When interstitial oxygen paired with interstitial oxygen in alpha-quartz SiO$_2$ (P3$_2$21) (charge 0, spin 1, about C1 symmetry, nucleus: O with 2 Si at 1.61 to 1.62 Å, 3.2 Å from the atom with the most spin) is calculated with HSE06, the ¹⁷O A-tensor eigenvalue of smallest magnitude is -0.20 MHz, the ¹⁷O principal hyperfine coupling constant (middle by magnitude) is -0.30 MHz, the principal component of A(¹⁷O) with the largest absolute value is -3.17 MHz and the core-polarisation term of the isotropic ¹⁷O HFCC is 0.48 MHz. We ran HSE06 on N on O's site next to interstitial H in wurtzite ZnO (P63mc) (charge +1, spin 1/2, about Cs symmetry, nucleus: O with 4 Zn at 1.96 to 1.98 Å, 3.22 Å from the atom with the most spin, mean of 2 alike) and found that its ¹⁷O A-tensor eigenvalue of smallest magnitude is -0.57 MHz, its ¹⁷O principal hyperfine coupling constant (middle by magnitude) is -0.60 MHz, its principal component of A(¹⁷O) with the largest absolute value is -11.8 MHz and its core-polarisation term of the isotropic ¹⁷O HFCC is 3.06 MHz. When N on O's site in beta-Ga2O3 (C2/m) (charge 0, spin 1/2, on the O site with 3 Ga at a mean 1.87 Å, about Cs symmetry, nucleus: O with 3 Ga at 1.84 to 1.95 Å, 2.99 Å from the atom with the most spin, mean of 2 alike) is calculated with HSE06, the ¹⁷O A-tensor eigenvalue of smallest magnitude is 0.75 MHz, the ¹⁷O principal hyperfine coupling constant (middle by magnitude) is 0.86 MHz, the principal component of A(¹⁷O) with the largest absolute value is -5.36 MHz and the core-polarisation term of the isotropic ¹⁷O HFCC is 1.46 MHz. When aluminum on the titanium site in anatase TiO$_2$ (charge +1, spin 1, about Cs symmetry, nucleus: O with 1 Al at 1.98 Å and 2 Ti at 2.10 to 2.28 Å, with the most spin, mean of 2 alike) is calculated with HSE06 (remark: a lower, rearranged state exists), the ¹⁷O A-tensor eigenvalue of smallest magnitude is 39.5 MHz, the ¹⁷O principal hyperfine coupling constant (middle by magnitude) is 40.3 MHz, the principal component of A(¹⁷O) with the largest absolute value is -154 MHz and the core-polarisation term of the isotropic ¹⁷O HFCC is 55.5 MHz.